Calculations on a substitutional vanadium impurity at the Mo site in orthorhombic NbMo2Si6 (C222) (substitution level 1/8) with MACE-MPA-0 (machine-learned potential) yield a substitution energy E_sub of -0.03 eV.
With DFT (LDA), we obtain for monoclinic barium disilicide(010) (C2/m) (10.4 Å thick) an electron work function of 3.45 eV.
With SevenNet-0 (machine-learned potential), we obtain for monoclinic Ca8PtIn2 (C2/m) a lowest ω_opt(Γ) (< 0 if imaginary) of 16.15 cm⁻¹.
With DFT (LDA), we obtain for a substitutional Ta impurity at the Nb site (Ta_Nb) (next to 6 S) in trigonal Nb2Pt3S6Se4 (P3m1) (substitution level 1/6) an electronic DOS in a window of about ±0.4 eV centered on the Fermi energy of 0.310 states/eV per atom.
Calculations on rhombohedral Ta3FeCo7Sn (R3m) with PET-OMat-S (machine-learned potential) yield an elastic tensor component C44 of 64.15 GPa, a maximum zone-centre vibrational frequency of the computational cell of 363.6 cm⁻¹, an enthalpy of mixing ΔH_mix from the R3m end members Ta3Fe8Sn and Ta3Co8Sn of 0.586 meV/atom, a Voigt-Reuss-Hill Poisson ratio ν_VRH of 0.313, an isotropic aggregate VP of 4.932 km s⁻¹ and a vt (polycrystal) of 2.574 km s⁻¹.
Calculations on a 2D slab of monoclinic ordered MoSe1.6Te0.4 (Cm) (2L) with r²SCAN+D3(BJ) yield a cleavage energy of 0.45 J m⁻².
With DFT (r2SCAN), we obtain for neutral interstitial H (H_i) in tetragonal MnNiCu2 (P4/mmm) (simulation box of 32 atoms) an electronic DOS in a window of about ±0.4 eV centered on the Fermi energy of 0.313 states/eV per atom, a spin polarization near the Fermi level of -17.56 %, a net spin magnetisation per cell of 38.33 Bohr magnetons and a largest single-site spin moment (m_max) of 3.935 Bohr magnetons.
Calculations on monoclinic Cu3AgCd2Si2Te8 (C2) with HSEsol (remark: doubtful: it includes the strain energy of another functional's geometry) yield an enthalpy of mixing ΔH_mix from the I-42m end members Cu2CdSiTe4 and Ag2CdSiTe4 of 3.402 meV/atom.
With DFT (r2SCAN), we obtain for triclinic Ga2Al3InN6 (P1) a mean In–neighbor distance (4 nearest neighbors) of 2.123 angstrom.
Calculations on tetragonal Sr2BiF2(101) (I4/mmm) (3.9 Å thick) with SOGGA yield an electron work function of 2.88 eV.
Calculations on tetragonal CaCu6As2 (P4/mmm) with r²SCAN+D4 yield an electronic DOS in a window of about ±0.4 eV centered on the Fermi energy of 0.313 states/eV per atom.
Calculations on tetragonal Pt4Si (P4/nmm) with r²SCAN+D3(BJ) yield a calculated VBM–CBM gap of 0.00 eV.